Computed values

At the AM05 level, CoSn$_2$ [I4/mcm, #140] shows a DOS near E$_F$ (about ±0.4 eV) of 0.556 states/eV per atom. According to HSE06, Sn$_{i}^{0}$ in AuCuSn$_2$ [P1, #1] (24-atom supercell) has a DOS near E$_F$ (about ±0.4 eV) of 0.314 states/eV per atom. At the AM05 level, Cd$_{Sc}$ in ScMnAsO [P4/nmm, #129] (1 out of 8) shows a DOS near E$_F$ (about ±0.4 eV) of 0.401 states/eV per atom, a spin polarisation near the Fermi level of -40.08 %, a total magnetization of the cell of 13.14 μ_B and a largest local magnetic moment (spin contribution) of 1.819 μ_B. According to PBEsol, Au$_{Ag}$ in Ag$_2$ZnIn [I4/mmm, #139] (1 out of 16) has a DOS near E$_F$ (about ±0.4 eV) of 0.283 states/eV per atom. According to r²SCAN, HfAu$_5$Zn$_4$ [P4/mmm, #123] has a DOS near E$_F$ (about ±0.4 eV) of 0.367 states/eV per atom. At the r²SCAN+rVV10 level, a neutral C interstitial in PtZn7 [Fm-3m] (32-atom cell) shows a DOS near E$_F$ (about ±0.4 eV) of 0.266 states/eV per atom. At the r²SCAN level, Nb$_4$NiPdS$_8$ [P$\bar{1}$, #2] shows a DOS near E$_F$ (about ±0.4 eV) of 0.574 states/eV per atom and a Nb$_2$PdS$_4$–Nb$_2$NiS$_4$ mixing energy (C2/m endmembers as reference) of 8.497 meV atom⁻¹. According to SOGGA, Ti$_{Nb}$ in TaNb [Fd$\bar{3}$m, #227] (1 out of 16) has a DOS near E$_F$ (about ±0.4 eV) of 1.377 states/eV per atom. According to HSE06+D3(BJ), W$_{Ta}^{0}$ (site 1 of 2) in Ta$_2$WMoS$_8$ [P3m1, #156] (48-atom supercell) has a DOS near E$_F$ (about ±0.4 eV) of 0.238 states/eV per atom. According to HSE06, In$_{Mg}$ in MgLa$_2$CBi [P4/mmm, #123] (1 out of 6) has a DOS near E$_F$ (about ±0.4 eV) of 0.342 states/eV per atom. According to HSE06, Ti$_{Nb}$ (site 4 of 4) in TaNbN$_2$ [P3m1, #156] (with 25% titanium) has a DOS near E$_F$ (about ±0.4 eV) of 0.171 states/eV per atom. According to PBEsol, Mo substituting for Al in Ti3AlC [R-3m] (1 in 7) has a DOS near E$_F$ (about ±0.4 eV) of 0.609 states/eV per atom. At the r²SCAN level, AgSbSe$_3$ [C2/m, #12] shows a DOS near E$_F$ (about ±0.4 eV) of 0.419 states/eV per atom. According to r²SCAN, Zr$_2$Cu$_2$Zn [P4/mbm, #127] has a DOS near E$_F$ (about ±0.4 eV) of 0.833 states/eV per atom. According to LDA, Ag$_3$AsO$_4$ [P$\bar{4}$3n, #218] has a DOS near E$_F$ (about ±0.4 eV) of 0.317 states/eV per atom. At the PBEsol level, Al substituting for Ga in CaPtPdGa2 [I-4m2] (1 in 10) shows a DOS near E$_F$ (about ±0.4 eV) of 0.446 states/eV per atom.